Simulation summary

Within PBEsol with the coupling to phonons, LiCoTe2 in P-3m1 is found to have a Sommerfeld coefficient γ of 4.87 mJ/(mol K²).